AlGa3Ca (space group I4mm)
functional: DFT-r2SCAN
volumetric mass density: 4.54 g cm⁻³

CoAgF4 (space group Cmmm)
functional: r2SCAN+U
volumetric mass density: 4.86 g cm⁻³

cubic sodium tetrathioantimonate
functional: DFT-r2SCAN
remark: elastically unstable
volumetric mass density: 2.87 g cm⁻³

C18H10Cd2N4O12 (space group C2/m)
functional: r2SCAN+rVV10
remark: elastically unstable
volumetric mass density: 2.44 g cm⁻³

Ga3In4ZnBa2 (space group P-4m2)
functional: DFT-r2SCAN
volumetric mass density: 6.43 g cm⁻³

IrB (space group P-6m2)
functional: DFT-r2SCAN
remark: elastically unstable
volumetric mass density: 15.7 g cm⁻³

RuMn2Ba3O9 (space group R3m)
functional: r2SCAN+U
volumetric mass density: 6.34 g cm⁻³

C12H9InO6 (space group Pmc21)
functional: r2SCAN+rVV10
volumetric mass density: 2.27 g cm⁻³